First-principles data

crystal	symmetry	case	theory	result
Zn3PtSc3Si2(10-10) surface	P-62m, hexagonal	11.3 Å film	hybrid DFT (HSE06)	E_vac − E_F 3.33 eV
Cu4Pd4Pt(001) surface	I4/mmm, tetragonal	5.6 Å film	r2SCAN+rVV10	density of states within about 0.2 eV of the Fermi energy 0.765 states/eV per atom
TiRu2IrCo4	C2/m	-	DFT-PBEsol	density of states within about 0.4 eV of the Fermi energy 1.272 states/eV per atom
In7Co3	Im-3m, cubic	neutral In monovacancy (4-fold site), 40-atom cell, In-rich	DFT (r2SCAN)	formation energy E_f 1.66 eV